Computed values

When Si-site Fe (FeSi) (site 4 of 4) in TiSiC2 (No. 156) (site fraction 1/12) is calculated with DFT-PBEsol, the total magnetic moment per cell is 4 Bohr magnetons and the maximum local spin moment is 2.577 Bohr magnetons.